Computed values

## Pb3Bi2Se6 (R-3m)
r²SCAN+rVV10 results
electron effective mass: 0.19 mₑ

## tetragonal SrNa2SbH (P4/mmm, No. 123)
vdW-DF2 results
electron effective mass: 0.33 mₑ

## tetragonal ZnLiSbO4 (I-4, No. 82)
HSE06 results
electron effective mass: 0.43 mₑ

## Ga4AlAs3Sb2 (R3m)
HSE06 results
electron effective mass: 0.05 mₑ

## monoclinic Cu4Ca2Te3Se (Cm, No. 8)
PBEsol+D3(BJ) results
electron effective mass: 0.13 mₑ

## cubic Zn3PbSe4 (P-43m, No. 215)
r²SCAN results
electron effective mass: 0.24 mₑ

## tetragonal MgCu2Sr2O2S2 (I4/mmm, No. 139)
AM05 results
electron effective mass: 0.25 mₑ

## monoclinic Cd2CaRb2Te4 (C2/m, No. 12)
SOGGA11 results
electron effective mass: 0.32 mₑ